DFT results

Ta3Mo4 [I4/mmm]
functional: DFT (r2SCAN)
volume: 16.5 Å³ per atom

rutile VO2 [P42/mnm], Br substituting for O, 1 in 16
functional: hybrid DFT (HSE06)
remark: doubtful: the cells may differ in a second way, such as a distortion that only some of them made, so their differences needn't come from the stated change
density of states within about 0.4 eV of the Fermi level: 0.000 states/eV per atom

Cd5S8Zn3 [Cm]
functional: BLYP
theoretical band gap: 1.55 eV

Fe3AlSi2 [P4/mmm]
functional: PBEsol+SOC
density of states within about 0.4 eV of the Fermi level: 0.628 states/eV per atom

C5TaTi3W [R3m], Ta_Ti^× defect (site 3 of 3), cell size N_atoms = 40
functional: r²SCAN+SOC
density of states within about 0.4 eV of the Fermi level: 0.260 states/eV per atom

Y3MoC3 [Cmcm], neutral Y vacancy (site 2 of 2), 28-atom cell, from the pure elements
functional: DFT (PBEsol)
defect formation energy: 5.50 eV

Al8Cu2Ni3Rh3 [P4/mmm], Cu_Rh^× defect (site 1 of 3), pure-element reservoirs, 32-atom supercell
functional: DFT (r2SCAN)
defect formation energy: 1.54 eV

HfSc2Zn6 [P6/mmm], (10-10) slab, film thickness 12.9 Å
functional: r²SCAN+SOC
density of states within about 0.2 eV of the Fermi level: 0.822 states/eV per atom

AlInNSb [P3m1], (11-20) slab, film thickness 3.9 Å
functional: DFT (PBEsol)
electron affinity: 3.65 eV

O4TaTi [P2/c], (010) slab, film thickness 5.6 Å
functional: PBEsol+SOC
net moment: 0.17 μB per atom

SrPd2Al [Pmmn], (010) surface, 10.3 Å film
functional: mBEEF
remark: doubtful: it includes the strain energy of another functional's geometry
surface energy: 1.05 J/m²

CdO3Zn2 [I-4m2], (100) slab, film thickness 5.0 Å
functional: WC
electron affinity: 4.18 eV

Pb4S3Te [Amm2], Va_Pb^× defect (site 1 of 3), pure-element reservoirs, 32-atom supercell
functional: OFR2
remark: doubtful: it includes the strain energy of another functional's geometry
defect formation energy: 2.47 eV

Ga2Al5N7 [R3m]
functional: DFT (PBEsol)
energy of formation: -1.24 eV per atom

Al2As3Ga3N2 [Cm], Be_Al defect (next to 2 N), 1 of 8 replaced
functional: GAM
remark: doubtful: it includes the strain energy of another functional's geometry
substitution energy: 0.82 eV

Hf2IrTa [P4/mmm]
functional: mBEEF
density of states within about 0.4 eV of the Fermi level: 0.846 states/eV per atom

BCo2GeHf [I4mm]
functional: HISS
theoretical band gap: 0.00 eV

MgPtSc [P31m], In_Mg defect, 1 of 9 replaced
functional: hybrid DFT (HSE06)
density of states within about 0.4 eV of the Fermi level: 0.557 states/eV per atom

HgMgTe2 [P-4m2], H_i^× defect, pure-element reservoirs, 32-atom supercell
functional: PET-OMat-S (machine-learned potential)
defect formation energy: 0.94 eV

CoCuTi2 [Fm-3m], (110) slab, film thickness 6.3 Å
functional: hybrid DFT (HSE06)
work function: 4.11 eV

ISbTe [C2/m], S_Te defect, 1 of 12 replaced
functional: optPBE-vdW
theoretical widest gap near the Fermi level: 0.795 eV
theoretical gap between filled and empty levels: 0.795 eV
measured: undoped ISbTe (phase not stated): optical gap 1.25 eV (along c, light polarised E parallel to c)

Ba3GaGe6Pd3Si2 [Fmm2]
functional: DFT (PBEsol)
energy of formation: -0.61 eV per atom

Se2Ta [Cmce]
functional: rev-vdW-DF2
density of states within about 0.4 eV of the Fermi level: 0.689 states/eV per atom

CaIn2Ir4Sn4, film with its surfaces parallel to the (001) planes, slab thickness of about 14 Å, indexed in the ordered cell, Sn atoms nearest the surface replaced with Ge
functional: HSE12
theoretical band gap: 0.00 eV

thortveitite-type In2Ge2O7 [C2/m], Ni substituting for In, 1 in 6
functional: r²SCAN+rVV10
substitution energy: 3.41 eV

Au4Cu4Ge [I4/mmm], Cd_Au defect, 1 of 12 replaced
functional: hybrid DFT (HSE06)
density of states within about 0.4 eV of the Fermi level: 0.231 states/eV per atom

MoSSe7W3 [Pm], As_Se defect (site 6 of 7), 1 of 14 replaced
functional: DFT (r2SCAN)
remark: doubtful: it includes the strain energy of another functional's geometry
substitution energy: 1.55 eV

CaNiP2Pd [I-4m2], (100) slab, film thickness 6.0 Å
functional: hybrid DFT (HSE06)
remark: doubtful: it includes the strain energy of another functional's geometry
surface energy: 1.08 J/m²

W2Mo3S10 [Cm], sheet, 1 layer
functional: r²SCAN+rVV10
ionization potential: 6.08 eV

AsGa3PSb [Pmn2_1], Be_Ga defect (next to 1 As, 2 P and 1 Sb), 1 of 12 replaced
functional: r²SCAN+D3(BJ)
remark: doubtful: it includes the strain energy of another functional's geometry
substitution energy: 0.56 eV

Ga2HfY2 [P4/mbm], (100) slab, film thickness 7.3 Å
functional: hybrid DFT (HSE06)
density of states within about 0.2 eV of the Fermi level: 0.700 states/eV per atom

As2Mn3O2Sr2 [I4/mmm], (100) slab, film thickness 3.9 Å
functional: DFT (PBEsol)
work function: 2.92 eV